First-principles data

At the r2SCAN meta-GGA level, In2Al3N5 (P21) shows a formation energy of -1.00 eV atom⁻¹. According to r2SCAN meta-GGA, GaLiN5ScZr2 (P3m1) has a formation energy of -1.52 eV atom⁻¹. At the r2SCAN meta-GGA level, Co2Si (I4/mcm) shows a formation energy of -0.16 eV atom⁻¹. Experimentally, Co2Si (Co2Si type, orthorhombic, Pnma) has a formation enthalpy of -27.6 kcal/mol, or -0.399 eV/atom. At the r²SCAN+rVV10 level, MnRu2Se5 (Cmc21) shows a formation energy of -0.44 eV atom⁻¹. At the r2SCAN meta-GGA level, YMn2GeC (Cmcm) shows a formation energy of -0.45 eV atom⁻¹. At the optB86b-vdW level, CuGeS4Sb (R3c) shows a formation energy of -0.28 eV atom⁻¹. According to r2SCAN meta-GGA, GeTaN3 (P21/m) has a formation energy of -0.70 eV atom⁻¹. According to r2SCAN meta-GGA, MnOsB2 (P-6m2) has a formation energy of -0.18 eV atom⁻¹.